First-principles data

| Formula | Case | Theory | Remark | Result |
|---|---|---|---|---|
| an isolated pair of neutral Sb and Ir atoms | lowest electronic state found, the interaction energy over the bare nuclei's repulsion | scalar-relativistic r2SCAN | not checked against measurements | interatomic screening function at 0.9 Å separation 0.00782; interatomic screening function at 1 Å separation 0.00551 |
| single gas-phase pair of neutral Cd and Ba atoms | lowest electronic state found, the interaction energy over the bare nuclei's repulsion | scalar-relativistic r2SCAN | not checked against measurements | interatomic screening function at 0.35 Å separation 0.0872; interatomic screening function at 0.4 Å separation 0.0697; interatomic screening function at 0.45 Å separation 0.0565; interatomic screening function at 0.5 Å separation 0.0463; interatomic screening function at 0.6 Å separation 0.0310; interatomic screening function at 0.7 Å separation 0.0213 |
| single gas-phase pair of neutral C and Nb atoms | lowest electronic state found, the interaction energy over the bare nuclei's repulsion | scalar-relativistic r2SCAN | not checked against measurements | interatomic screening function at 1.5 Å separation -0.00170 |
| an isolated pair of neutral Cr and Pt atoms | lowest electronic state found, the interaction energy over the bare nuclei's repulsion | scalar-relativistic r2SCAN | not checked against measurements | interatomic screening function at 0.7 Å separation 0.0186; interatomic screening function at 0.8 Å separation 0.0121; interatomic screening function at 0.9 Å separation 0.00802 |
| single gas-phase pair of neutral K and Zr atoms | lowest electronic state found, the interaction energy over the bare nuclei's repulsion | scalar-relativistic r2SCAN | not checked against measurements; r2SCAN's free Zr atom has a configuration that isn't the lowest in CCSD(T) | interatomic screening function at 2.8 Å separation -6.71e-05 |
| an isolated pair of neutral F and Ge atoms | lowest electronic state found, the interaction energy over the bare nuclei's repulsion | scalar-relativistic r2SCAN | not checked against measurements | interatomic screening function at 0.45 Å separation 0.0850; interatomic screening function at 0.5 Å separation 0.0690; interatomic screening function at 0.6 Å separation 0.0470; interatomic screening function at 0.7 Å separation 0.0329; interatomic screening function at 0.8 Å separation 0.0226; interatomic screening function at 0.9 Å separation 0.0145 |
| single gas-phase pair of neutral Cr and Os atoms | lowest electronic state found, the interaction energy over the bare nuclei's repulsion | scalar-relativistic r2SCAN | not checked against measurements | interatomic screening function at 0.7 Å separation 0.0183; interatomic screening function at 0.8 Å separation 0.0117; interatomic screening function at 0.9 Å separation 0.00755 |
| single gas-phase pair of neutral Si and Pd atoms | lowest electronic state found, the interaction energy over the bare nuclei's repulsion | scalar-relativistic r2SCAN | not checked against measurements | interatomic screening function at 0.5 Å separation 0.0648; interatomic screening function at 0.6 Å separation 0.0444; interatomic screening function at 0.7 Å separation 0.0315; interatomic screening function at 0.8 Å separation 0.0225; interatomic screening function at 0.9 Å separation 0.0157; interatomic screening function at 1 Å separation 0.0105 |
| an isolated pair of neutral O and La atoms | lowest electronic state found, the interaction energy over the bare nuclei's repulsion | scalar-relativistic r2SCAN | not checked against measurements; the basis may hold a barely bound electron too tightly | interatomic screening function at 0.35 Å separation 0.122 |
| single gas-phase pair of neutral Al and Se atoms | lowest electronic state found, the interaction energy over the bare nuclei's repulsion | scalar-relativistic r2SCAN | not checked against measurements | interatomic screening function at 1.2 Å separation 0.00624; interatomic screening function at 1.3 Å separation 0.00433; interatomic screening function at 1.4 Å separation 0.00279; interatomic screening function at 1.5 Å separation 0.00156; interatomic screening function at 1.6 Å separation 0.000620; interatomic screening function at 1.8 Å separation -0.000592 |
| single gas-phase pair of neutral Ag and Bi atoms | lowest electronic state found, the interaction energy over the bare nuclei's repulsion | scalar-relativistic r2SCAN | not checked against measurements | interatomic screening function at 0.9 Å separation 0.00841; interatomic screening function at 1 Å separation 0.00596; interatomic screening function at 1.1 Å separation 0.00427 |
| single gas-phase pair of neutral Xe and Pb atoms | lowest electronic state found, the interaction energy over the bare nuclei's repulsion | scalar-relativistic r2SCAN | not checked against measurements | interatomic screening function at 0.9 Å separation 0.00867; interatomic screening function at 1 Å separation 0.00616; interatomic screening function at 1.1 Å separation 0.00441 |
| an isolated pair of neutral Ga and Hg atoms | lowest electronic state found, the interaction energy over the bare nuclei's repulsion | scalar-relativistic r2SCAN | not checked against measurements | interatomic screening function at 0.35 Å separation 0.0842; interatomic screening function at 0.4 Å separation 0.0660; interatomic screening function at 0.45 Å separation 0.0525; interatomic screening function at 0.5 Å separation 0.0419; interatomic screening function at 0.6 Å separation 0.0264; interatomic screening function at 0.7 Å separation 0.0173 |
| single gas-phase pair of neutral Li and Kr atoms | lowest electronic state found, the interaction energy over the bare nuclei's repulsion | scalar-relativistic r2SCAN | not checked against measurements | interatomic screening function at 0.1 Å separation 0.487; interatomic screening function at 0.125 Å separation 0.422; interatomic screening function at 0.15 Å separation 0.367; interatomic screening function at 0.2 Å separation 0.281; interatomic screening function at 0.25 Å separation 0.222; interatomic screening function at 0.3 Å separation 0.181 |
| single gas-phase pair of neutral Ti and Ba atoms | lowest electronic state found, the interaction energy over the bare nuclei's repulsion | scalar-relativistic r2SCAN | not checked against measurements; r2SCAN's free Ti atom has a configuration that isn't the lowest in CCSD(T) | interatomic screening function at 1.6 Å separation 0.00136; interatomic screening function at 1.8 Å separation 0.000619; interatomic screening function at 2 Å separation 0.000232; interatomic screening function at 2.2 Å separation 1.62e-05; interatomic screening function at 2.4 Å separation -9.37e-05; interatomic screening function at 2.6 Å separation -0.000151 |
| an isolated pair of neutral Ti and Se atoms | lowest electronic state found, the interaction energy over the bare nuclei's repulsion | scalar-relativistic r2SCAN | not checked against measurements; r2SCAN's free Ti atom has a configuration that isn't the lowest in CCSD(T) | interatomic screening function at 0.9 Å separation 0.0148; interatomic screening function at 1 Å separation 0.0105; interatomic screening function at 1.1 Å separation 0.00734; interatomic screening function at 1.2 Å separation 0.00510; interatomic screening function at 1.3 Å separation 0.00354; interatomic screening function at 1.4 Å separation 0.00235 |
| single gas-phase pair of neutral Kr and La atoms | lowest electronic state found, the interaction energy over the bare nuclei's repulsion | scalar-relativistic r2SCAN | not checked against measurements | interatomic screening function at 0.35 Å separation 0.0939; interatomic screening function at 0.4 Å separation 0.0734; interatomic screening function at 0.45 Å separation 0.0586; interatomic screening function at 0.5 Å separation 0.0480; interatomic screening function at 0.6 Å separation 0.0334; interatomic screening function at 0.7 Å separation 0.0231 |
| single gas-phase pair of neutral Al and Sn atoms | lowest electronic state found, the interaction energy over the bare nuclei's repulsion | scalar-relativistic r2SCAN | not checked against measurements; the basis may hold a barely bound electron too tightly | interatomic screening function at 0.4 Å separation 0.0989 |
| single gas-phase pair of neutral Ne and V atoms | lowest electronic state found, the interaction energy over the bare nuclei's repulsion | scalar-relativistic r2SCAN | not checked against measurements | interatomic screening function at 0.4 Å separation 0.121; interatomic screening function at 0.45 Å separation 0.0969; interatomic screening function at 0.5 Å separation 0.0773; interatomic screening function at 0.6 Å separation 0.0505 |
| single gas-phase pair of neutral P and Ru atoms | lowest electronic state found, the interaction energy over the bare nuclei's repulsion | scalar-relativistic r2SCAN | not checked against measurements | interatomic screening function at 0.2 Å separation 0.248; interatomic screening function at 0.25 Å separation 0.190; interatomic screening function at 0.3 Å separation 0.150; interatomic screening function at 0.35 Å separation 0.122; interatomic screening function at 0.4 Å separation 0.0988; interatomic screening function at 0.45 Å separation 0.0793 |
| single gas-phase pair of neutral V and Ta atoms | lowest electronic state found, the interaction energy over the bare nuclei's repulsion | scalar-relativistic r2SCAN | not checked against measurements | interatomic screening function at 0.3 Å separation 0.116; interatomic screening function at 0.35 Å separation 0.0902; interatomic screening function at 0.4 Å separation 0.0701; interatomic screening function at 0.45 Å separation 0.0548; interatomic screening function at 0.5 Å separation 0.0434; interatomic screening function at 0.6 Å separation 0.0282 |
| single gas-phase pair of neutral Ca and Zn atoms | lowest electronic state found, the interaction energy over the bare nuclei's repulsion | scalar-relativistic r2SCAN | not checked against measurements | interatomic screening function at 1.8 Å separation 0.00110; interatomic screening function at 2 Å separation 0.000694; interatomic screening function at 2.2 Å separation 0.000424; interatomic screening function at 2.4 Å separation 0.000265; interatomic screening function at 2.6 Å separation 0.000167; interatomic screening function at 2.8 Å separation 6.3e-05 |
| single gas-phase pair of neutral Na and Pt atoms | lowest electronic state found, the interaction energy over the bare nuclei's repulsion | scalar-relativistic r2SCAN | not checked against measurements | interatomic screening function at 0.25 Å separation 0.165; interatomic screening function at 0.3 Å separation 0.127; interatomic screening function at 0.35 Å separation 0.0992; interatomic screening function at 0.4 Å separation 0.0792; interatomic screening function at 0.45 Å separation 0.0638; interatomic screening function at 0.5 Å separation 0.0515 |
| an isolated pair of neutral Cr and Sr atoms | lowest electronic state found, the interaction energy over the bare nuclei's repulsion | scalar-relativistic r2SCAN | not checked against measurements | interatomic screening function at 0.25 Å separation 0.181; interatomic screening function at 0.3 Å separation 0.143; interatomic screening function at 0.35 Å separation 0.113; interatomic screening function at 0.4 Å separation 0.0887; interatomic screening function at 0.45 Å separation 0.0711; interatomic screening function at 0.5 Å separation 0.0582 |